Simulation summary

Ir2TaTi (space group Pm) was studied in PBEsol+DMFT, where its largest lasting moment of a d shell in the paramagnet equals 0.100 μB, its largest instantaneous moment of a d shell equals 1.552 μB and its mass enhancement of the quasiparticles equals 1.056.